Task: estimate the r2SCAN on HSE06 geometries result for interstitial Au in 4H-SiC [P63mc] (4H polytype, charge 0, spin 1/2, about C1 symmetry, nucleus: Au with 3 C at 1.98 to 2.41 Å and 4 Si at 2.15 to 2.58 Å, part of the defect, 2.15 Å from the atom with the most spin) (remark: transition-metal guests' couplings missed their lab check; this charge is never the stable one).
Answer: A_iso(¹⁹⁷Au) 1.36 MHz and b(¹⁹⁷Au) (A∥ = A_iso + 2b) 1.53 MHz

Q: What does HSE06 give for interstitial Au in wurtzite GaN [P63mc] (charge 0, spin 1/2, about C1 symmetry, nucleus: Au with 2 N at 1.99 to 2.04 Å and 5 Ga at 2.29 to 2.69 Å, part of the defect, 2.29 Å from the atom with the most spin) (remark: transition-metal guests' couplings missed their lab check)?
A: The A_iso(¹⁹⁷Au) is 10.7 MHz and the b(¹⁹⁷Au) (A∥ = A_iso + 2b) is 0.80 MHz.